Na$_{2}$LiIrCl$_{6}$ (R3, #146), point defect Hg$_\text{Na}$ (site 1 of 2), site fraction 1/8 / DFT (PBEsol) / net magnetic moment of the simulation cell (spin only): 1 μB / largest local magnetic moment (spin contribution): 0.316 μB
NbIr$_{2}$Rh (P4/mmm, #123) / DFT-LDA / DOS within ~0.4 eV of E$_{F}$: 0.489 states/eV per atom
La$_{3}$InSn$_{3}$ (P-1, #2), point defect V$_\text{In}$ (q = 0), supercell size: 28 atoms / r²SCAN+SOC / DOS within ~0.4 eV of E$_{F}$: 0.689 states/eV per atom
MgRhPdZn (F-43m), (110) surface, 4.3 Å film / DFT (PBEsol) / workfunction: 4.29 eV
Zr2Ti3C5 (Immm), Ta substituting for Ti (site 2 of 2), 1 in 15 / rev-vdW-DF2 / DOS within ~0.4 eV of E$_{F}$: 0.177 states/eV per atom
Al$_{3}$B$_{2}$As$_{5}$ (I-4m2, #119) / HISS / calculated largest energy gap near the Fermi level: 1.569 eV / calculated electronic gap between occupied and empty levels: 1.569 eV
perovskite LaTiO$_{3}$ (Pnma, #62), (100) surface plane, 11.2-Å-thick slab / hybrid DFT (HSE06) / calculated band gap E$_{g}$: 0.00 eV; vs measured: bulk LaTiO3 (orthorhombic perovskite, Pbnm, Pnma): band gap 0.2 eV
Mn$_{2}$SnS$_{4}$ (Cmmm, #65), point defect P$_\text{S}$ (5-fold site), site fraction 1/16 / DFT (r2SCAN) (remark: doubtful) / net magnetic moment of the simulation cell (spin only): 0.026 μB / largest local magnetic moment (spin contribution): 4.403 μB
CdSnSeTe (R3m, #160), two-dimensional (2D) nanosheet, 4-layer / r²SCAN+D3(BJ) / mean distance to the closest neighbouring atom: 2.760 angstrom / thickness between the outermost atoms: 29.67 angstrom / mean interlayer spacing ⟨d⟩: 8.171 angstrom
TlScGeBr₆ (112̄0) (#149), 14.0 Å film / HISS+SOC (remark: doubtful: it includes the strain energy of another functional's geometry) / surface energy: 0.11 J/m2
Pd$_{4}$Ag$_{5}$ (I4/mmm, #139), (001) surface plane, 4.0-Å-thick slab / DFT (PBEsol) / workfunction: 4.85 eV
BaPb$_{2}$S$_{3}$ (P-3m1, #164), point defect P$_\text{S}$ (next to 3 Ba and 3 Pb), 16.7% P doping / DFT-LDA / calculated largest energy gap near the Fermi level: 0.724 eV / calculated electronic gap between occupied and empty levels: 0.000 eV
Sc$_{5}$AuAl$_{4}$ (P4/mmm, #123), (110) surface plane, 4.8-Å-thick slab / DFT (PBEsol) / surface energy: 1.39 J/m2
Rb$_{2}$HgGeSe$_{4}$ (I-4, #82), (100) surface plane, 3.9-Å-thick slab / N12-SX / calculated band gap E$_{g}$: 2.38 eV
Rh$_{3}$NiGa$_{2}$ (P-3m1, #164), (11-20) surface plane, 8.4-Å-thick slab / r²SCAN+rVV10 / calculated band gap E$_{g}$: 0.00 eV
CoPd7 (Fm-3m) / DFT (r2SCAN) / unit-cell parameter a: 7.767 angstrom
MnCoNi$_{2}$Al$_{4}$ (P4/mmm, #123) / PBEsol+DMFT / max. long-lived d moment (PM state): 0.800 μB / instantaneous d-shell moment (maximum over sites): 1.951 μB / QP mass enhancement: 1.533
CN, film, in (010) orientation,, film thickness ~11 Å / DFT (r2SCAN) / calculated band gap E$_{g}$: 0.00 eV
monoclinic MnGeO$_{3}$, (001) surface plane, 5.2-Å-thick slab / EV93 (remark: not the ground state) / largest local magnetic moment (spin contribution): 4.468 μB
HgZnO$_{2}$ (R-3m, #166), (11-20) surface plane, 9.6-Å-thick slab / hybrid DFT (HSE06) / calculated band gap E$_{g}$: 2.66 eV
MgY2 (Cmcm), (001) surface, 10.8 Å film / PET-OMAD-S (machine-learned potential) / surface energy: 0.86 J/m2
SnF3 (Fm-3m), (001) surface, 8.7 Å film / DFT (PBEsol) / calculated E$_{g}$ (direct): 3.848 eV
NiAs-type PdTe, point defect Bi$_\text{Pd}$, 4.17% Bi doping / hybrid DFT (HSE06) (remark: doubtful) / DOS within ~0.4 eV of E$_{F}$: 0.389 states/eV per atom
TaNbC$_{2}$ (R3m, #160), (11-20) surface plane, 4.6-Å-thick slab / DFT (r2SCAN) / mean distance to the closest neighbouring atom: 2.103 angstrom / film thickness t from the outermost nuclear positions: 3.075 angstrom / shortest interatomic distance: 2.075 angstrom